[DFT-PBEsol] NiFe2Co (P-6m2): calculated band gap = 0.00 eV
[DFT (r2SCAN)] alpha-NaFeO2-type KBiS2, (10-10) facet, film thickness 7.2 Å: electron affinity = 4.18 eV
[DFT (LDA)] CsCl-type CoAl, neutral cobalt vacancy defect, 32-site supercell: density of states within about 0.4 eV of the Fermi level = 0.470 states/eV per atom
[SevenNet-0 (machine-learned potential)] Li8BC7 (C2/m, no. 12), dopants far apart: interaction energy of the pair (negative for attraction) = 0.019 eV
[PBE0@PBE] GaTaC2 (R3m, no. 160): calculated smallest direct gap = 3.133 eV
[DFT-PBE] CsCl-type CsBr, (110) facet, film thickness 9.0 Å: ionization potential = 5.15 eV [experimental value: CsBr (Pm-3m): ionisation energy = 7.29 eV (photoelectric threshold)]
[MACE-MPA-0 (machine-learned potential)] B3P2N (Cmc2_1, no. 36): longitudinal speed of sound in a polycrystal = 9.657 km/s, transverse speed of sound in a polycrystal = 5.497 km/s, elastic Debye temperature = 837.3 K
[GFN1-xTB (tight binding)] InGa5Al2P6Sb2 (Fmm2): volume = 23.7 Å³ per atom
[DFT-PBEsol] In3NPAs (P3m1), (11-20) surface, 8.0 Å film: ionization potential = 5.15 eV
[HSE06@PBE] SnSO4 (Pnma, no. 62), nanosheet, 2-layer: electron affinity = 3.81 eV
[hybrid DFT (HSE06)] Li2ClBr (P3m1), (11-20) surface, 12.0 Å film: electron affinity = 1.58 eV
[DFT-PBE] VNiSi (P-62m, no. 189), antimony atom occupying a silicon lattice site (next to 6 Ni and 3 V), doped with 16.7% antimony (remark: not the ground state): lattice constant a = 6.001 Å, lattice constant c = 3.722 Å, mean distance from the doped site to its 9 nearest neighbours = 2.564 Å, change in volume per atom = 4.820 %